Formula, System, Functional, Remark, "Binding energy of occupied level 7 (counted from the highest, with levels of like energy grouped) [eV]"
gaseous PbMe, name: methyllead, G0W0@ωB97X-D3(BJ)//ωB97X-D3(BJ), not checked against measurements, 21.7